Simulation summary

the reaction SiHBr3* → SiBr3* + H* on Si-terminated C49-TiSi2(021) (axes a < c < b) by r2SCAN+rVV10//rev-vdW-DF2 (remark: not checked against measurements) => reaction energy with each species adsorbed separately -1.07 eV
the reaction BF* → B* + F* on Mo(321) by r2SCAN+rVV10//rev-vdW-DF2 (remark: not checked against measurements) => reaction energy with each species adsorbed separately -0.65 eV
decomposition of adsorbed Rh(CH2CHCH2)(CH2CHCH) to adsorbed Rh(CH2CHCH2) and adsorbed CH2CHCH on Al/Rh-terminated RhAl(110) by r2SCAN+rVV10//rev-vdW-DF2 (remark: this method puts whole depositions too far uphill) => reaction energy with each species adsorbed separately 1.10 eV
Cl-terminated Ge(100)-(2×1), one Cl per dimer atom, etch step (*Ge)GeCl3 + *Ge-Cl → *Ge-*Ge + GeCl4(g), where the two that stay were already bonded before the step (GeCl4 leaving, with a neighbour's Cl; once the site has reacted with 2 HCl), 1.28 nm² supercell by RPBE//r2SCAN+rVV10 (remark: not checked against measurements; includes the strain of a crowded layer) => reaction energy to the adsorbed products, before desorption -0.30 eV
clean Ru(0001) surface, reaction MoCl5 → MoCl4* + Cl* at a full inhibitor layer of trimethoxy(propyl)silane (bound by Si(nPr)(OMe)3 → SiC6H15O3* + ½ H2; 1.9 per nm²), less one molecule per cell,, surface cell area 1.57 nm² by rev-vdW-DF2//r2SCAN+rVV10 (remark: not checked against measurements; other bonds change too) => final-state energy with products adsorbed, relative to reactants at infinite separation -5.95 eV
surface reaction Rh(acac)(CO)2(ads) → Rh(CO)2(ads) + acac(ads) on Rh(211), acac: acetylacetonate by r2SCAN+rVV10//rev-vdW-DF2 (remark: this method puts whole depositions too far uphill; the slab's lower magnetic state isn't used) => reaction energy with each species adsorbed separately -0.34 eV
SiOCH, modeled as methylated amorphous SiO2 with 2.8 Si-CH3 and 1.4 OH per nm², reaction O-H* + Ti(NMe2)4 → O-Ti(NMe2)3* + HNMe2 (Ti(NMe2)4 = tetrakis(dimethylamido)titanium), surface cell area 1.45 nm² by HSE06-D3(BJ)//r2SCAN+rVV10 (remark: not checked against measurements; one patch of a glass that a learned potential made; the slab may have a lower form) => final-state energy with products adsorbed, relative to reactants at infinite separation -1.83 eV, ΔE, separated reactants → separated products -1.56 eV, E_des of the gaseous product 0.27 eV
reaction WF6* + Si* → WF5* + SiF* on the W(110) surface by rev-vdW-DF2 (remark: this method puts whole depositions too far uphill; an adsorbed state has a lower form, perhaps behind a barrier) => reaction energy with each species adsorbed separately -2.30 eV
the reaction CHNH2* → CHNH* + H* on Si-terminated CoSi2(111) by r2SCAN+rVV10//rev-vdW-DF2 (remark: not checked against measurements) => reaction energy with each species adsorbed separately -0.53 eV
the reaction N(CH3)2* → CH3NCH2* + H* on Cu(111) by rev-vdW-DF2 (remark: not checked against measurements) => reaction energy with each species adsorbed separately 0.18 eV
clean Co(0001) surface, reaction [C2H5O]* + MoO2Cl2 → Cl* + [C2H5O]MoO2Cl* at a full inhibitor layer of ethanol (bound by EtOH → C2H5O* + ½ H2; 5.4 per nm²), less one molecule per cell,, surface cell area 1.47 nm² by rev-vdW-DF2//r2SCAN+rVV10 (remark: not checked against measurements; the reference layer relaxed to a lower form) => final-state energy with products adsorbed, relative to reactants at infinite separation -2.42 eV, ΔE, separated reactants → separated products -0.62 eV
amorphous HfO2 with 6.7 OH per nm², reaction O-H* + HfCp2Cl2 → O-Hf(C5H5)2Cl* + HCl (HfCp2Cl2 = dichlorobis(cyclopentadienyl)hafnium) at a full inhibitor layer of bis(dimethylamino)dimethylsilane (bound by SiMe2(NMe2)2 + H* → SiC4H12N* + C2H7N; 1.7 per nm²), 1.19 nm² cell by rev-vdW-DF2//r2SCAN+rVV10 (remark: not checked against measurements; one patch of a glass that a learned potential made) => ΔE, separated reactants → separated products 1.46 eV
decomposition of chemisorbed or physisorbed CH2CHCH2 to surface-bound CH2CHCH and H on Ni/Si-terminated NiSi(111) by r2SCAN+rVV10//rev-vdW-DF2 (remark: not checked against measurements) => reaction energy with each species adsorbed separately 0.28 eV
amorphous Si3N4 with 4.3 NH2 and 4.3 NH per nm², reaction N-H* + PCl3 → N-PCl2* + HCl, 1.16 nm² cell by optB88-vdW//r2SCAN+rVV10 (remark: not checked against measurements; its edge-sharing tetrahedra may be unusually reactive; one patch of a glass that a learned potential made; the slab has a lower form) => ΔE, separated reactants → separated products -0.76 eV
Al(CH3CH(CH2)CH3)2* + TaF5* → Al(CH3CH(CH2)CH3)2F* + TaF4* on the Al-terminated Al3Ta(110) surface by rev-vdW-DF2 (remark: this method puts whole depositions too far uphill) => reaction energy with each species adsorbed separately -0.81 eV
Cl-terminated Si(100)-(2×1), one Cl per dimer atom, etch step (*Si)2(*SiCl)GeCl → the surface without it + GeCl2(g) (GeCl2 leaving, with its neighbour's Cl; Ge in place of the reacting Si atom), 1.18 nm² supercell by RPBE//r2SCAN+rVV10 (remark: not checked against measurements) => reaction energy to separated products at the most favourable site found 3.37 eV